Ta4V [#87] was studied in v2-sregTM, where its theoretical bandgap equals 0.0 eV.
Mo3Rh2Cu3 [#155] was studied in vdW-DF2, where its DOS near E_F (about ±0.2 eV) equals 0.768 states/eV per atom.
Within DFT-r2SCAN, CdSnZn2Te4 [#82] ((001) in-plane biaxial strain of -0.75%) is found to have a theoretical bandgap of 0.6 eV.
Within MACE-MPA-0 (machine-learned potential), Ca2CdO3 [#164] is found to have an E_f of -2.5 eV per atom.
BeCl2 (beryllium dichloride) [#72] (lattice fixed to that of BeBr2) was studied in DFT-r2SCAN, where its theoretical bandgap equals 6.9 eV.
TaRuFeAl [#216] was studied in optB88-vdW, where its average volume per atom equals 14 Å³ per atom.
Within PET-MAD-S 1.6 (machine-learned potential), LaYO3 (lanthanum yttriate) [#148] ((11-20) in-plane biaxial strain of +0.75%) is found to have a strain energy of 0.959 meV per atom and a mean biaxial stress (tension positive) of 1.266 GPa.
Within DFT-HSE06, Cd3Mg3S2Se4 [#156] is found to have a theoretical bandgap of 2.3 eV.
VSeS [R-3m] was studied in rev-vdW-DF2, where its crystallographic density D_x equals 4.890 g/cm3, its avg. NN distance r_NN equals 2.413 Å, its lattice parameter a equals 3.243 Å, its c equals 72.47 Å and its mean V-site bond distance (CN = 6) equals 2.414 Å.
V6WFe [Amm2] was studied in SevenNet-l3i5 (machine-learned potential), where its E_f equals -0.1 eV per atom.
Al5NAs2Bi2 [#160] was studied in DFT-HSE06, where its DOS near E_F (about ±0.2 eV) equals 0.120 states/eV per atom.
Within DFT-r2SCAN, Hf4TiMo [#38] (under 2 GPa) is found to have a theoretical bandgap of 0.0 eV.